DFT results

Cr4CN2Cl2 (space group P-3m1) by r²SCAN+rVV10 → energy of formation -0.81 eV/atom
cesium gold bromide Cs2AuBr (space group R-3m) by r²SCAN+rVV10 → energy of formation -1.11 eV/atom
lead chromium oxide PbCr2O4 (space group Fd-3m) by r²SCAN+U → energy of formation -1.96 eV/atom
barium strontium hafnium telluride BaSrHf2Te6 (space group Pmn2_1) by r²SCAN+rVV10 → energy of formation -1.36 eV/atom
sodium copper nickel oxide Na5Cu2Ni3O10 (space group C2/m) by r²SCAN+U → energy of formation -1.29 eV/atom
Li2BC3 (space group Fmmm) by PBE → energy of formation -0.17 eV/atom
sodium iron oxide NaFe5O8 (space group R-3m) by r²SCAN+U → energy of formation -1.70 eV/atom
TmNiAl2 (space group Cmcm) by PBE → energy of formation -0.65 eV/atom
silver cobalt iodide Ag2CoI4 (space group I-42m) by r²SCAN+U+rVV10 → energy of formation -0.26 eV/atom
cesium sodium lanthanum antimonide Cs2NaLaSb2 (space group P-4m2) by r²SCAN → energy of formation -0.90 eV/atom
layered perovskite Li2La2Ti3O10 by r²SCAN+U → energy of formation -3.37 eV/atom
MoMnAs2 (space group P63/mmc) by r²SCAN → energy of formation -0.35 eV/atom